Calculated properties

sphalerite-structure AlN:(Sr,Ge) with 12.5 at.% Sr and 12.5 at.% Ge relative to all cations (σ = 0, single SQS configuration, Al<sub>36</sub>Sr<sub>6</sub>Ge<sub>6</sub>N<sub>48</sub>) was studied in HSE06 on r2SCAN+rVV10 geometries (remark: not checked against measurements), where its energy relative to the wurtzite phase equals 35.3 meV per formula unit.